Computed values

| compound | symmetry | system | method | result |
|---|---|---|---|---|
| AlB2P3 | P3m1 | on the lattice of AlB2As3 | HSE06 | lowest zone-center optical phonon frequency (negative if imaginary) 136.9 cm^-1 |
| Pb3CdSe2Te2 | R3m | - | GFN1-xTB (tight binding) | lowest zone-center optical phonon frequency (negative if imaginary) 47.41 cm^-1 |
| ZnPbP2 | I-42d | - | PBEsol | lowest zone-center optical phonon frequency (negative if imaginary) 59.14 cm^-1 |
| YRhNi | Imma | - | PBEsol | lowest zone-center optical phonon frequency (negative if imaginary) 99.33 cm^-1; λ 0.352; electronic mean free path at T = 300 K 4.606 nm |
| CsIrS2 | P-3m1 | - | PBEsol | lowest zone-center optical phonon frequency (negative if imaginary) 56.18 cm^-1; relative permittivity εr (electronic contribution, averaged over directions) 9.431; direction-averaged n(0) 3.071 |
| Rb3KSe2 | P-4m2 | - | PET-MAD-S 1.6 (machine-learned potential) | lowest zone-center optical phonon frequency (negative if imaginary) 53.95 cm^-1 |
| LaThN2I | P21/m | at 1 GPa | HISS+SOC | lowest zone-center optical phonon frequency (negative if imaginary) 37.77 cm^-1 |
| Sr5MgO6 | C2/m | - | rigid-ion Morse (force field) | lowest zone-center optical phonon frequency (negative if imaginary) -53.79 cm^-1 |
| V2Fe | P-3m1 | - | PBEsol | lowest zone-center optical phonon frequency (negative if imaginary) 241.0 cm^-1 |
| Al5AsSb4 | R3m | at 6 GPa | GAM | lowest zone-center optical phonon frequency (negative if imaginary) 34.78 cm^-1 |
| Ba2GaO3Cl | P4/nmm | on the lattice of Ba2InO3Cl | PBEsol | lowest zone-center optical phonon frequency (negative if imaginary) -120.5 cm^-1; relative permittivity εr (electronic contribution, averaged over directions) 4.420; direction-averaged n(0) 2.102; ne − no -0.134 |
| W3Ru | Immm | - | PBEsol | lowest zone-center optical phonon frequency (negative if imaginary) 95.91 cm^-1 |